crystal, space group, system, functional, remark, result
LaRu2P2, I4/mmm, "Ag substituting for Ru, 10% Ag", PBEsol, -, DOS near E_F (about ±0.4 eV) 0.531 states/eV per atom
ordered AlP0.5As0.25Sb0.25, #160, "(11-20) surface, 8.1 Å film", revPBE, doubtful: it includes the strain energy of another functional's geometry, surface energy per unit area 0.58 J/m2
TaSiC2, #186, "neutral antisite Ta on the Si sublattice (Ta_Si), 32-atom cell, from the pure elements", PBE, doubtful: it includes the strain energy of another functional's geometry, defect formation enthalpy ΔH_f 0.42 eV
WMoTe2Se2, -, sheet, PBEsol, -, ionization potential (IP) 4.95 eV
ScInO3, #161, -, PBEsol, -, unit cell dimension a 5.402 Å; cell length c 14.42 Å
YSc2InN4, Pmm2, -, PBE, -, unit cell dimension a 3.304 Å; cell parameter along the b axis 4.677 Å; cell length c 6.596 Å
CoCu, P-6m2, -, PBEsol, -, DOS near E_F (about ±0.2 eV) 1.052 states/eV per atom; mean magnitude of the group velocity on the Fermi surface 3.036 10⁵ m/s; spin polarization near the Fermi level -66.78 %; Hill shear modulus 72.23 GPa; isotropic Young's modulus in the Voigt–Reuss–Hill (VRH) scheme 192.7 GPa; stiffness matrix element C11 324.5 GPa
YScN2, #123, "(110) surface, 11.8 Å film", WC, doubtful: the gap is so narrow that the bands may be crossed or inverted, computed smallest direct gap 0.027 eV